{"compound": "Ca₃S₅Sc₂", "space_group": "No. 194", "method": "r²SCAN+rVV10", "formation energy [eV atom⁻¹]": -2.31}